Simulation summary

| formula | symmetry | functional | calculated monolayer energy gap [eV] |
|---|---|---|---|
| rhombohedral Hf3SbS8 | #166 | r²SCAN+rVV10 | 0.00 |
| MnFeTe4 | P2/m | r²SCAN+rVV10 | 0.00 |